Calculations on the reaction C8H11O3Si* + H* → C8H12O3Si at a full inhibitor layer of trimethoxy(phenyl)silane (bound by SiPh(OMe)3 + H* → SiC8H11O2* + CH4O; 1.8 per nm²) on amorphous Al2O3 with 7.2×10¹⁴ OH/cm² (1.11 nm² cell) with transition-state theory on r²SCAN+rVV10 (remark: this method missed its lab check on layers' densities and losses; one patch of a glass that a learned potential made; the slab has a lower form) yield a base-10 logarithm of the product desorption rate constant in s⁻¹ at 250 °C of 7.3.
With transition-state theory on r²SCAN+rVV10, we obtain for the reaction C2H5S* + H2O → C2H6S + OH* at a full inhibitor layer of diethyl sulfide (bound by Et2S → C2H5S* + C2H5*; 2.7 per nm²) on bare W(110) (1.48 nm² cell, gas at 10 Pa) (remark: this method missed its lab check on layers' densities and losses; the loss may only thin the layer; the reference surface relaxed to a lower form) a log10(net TOF / s⁻¹) at 150 °C, without competing reactions of -14.5, a log10(net TOF / s⁻¹) at 250 °C, without competing reactions of -10.7, a log10(net TOF / s⁻¹) at 350 °C, without competing reactions of -8.2 and a log10(net TOF / s⁻¹) at 450 °C, without competing reactions of -6.3.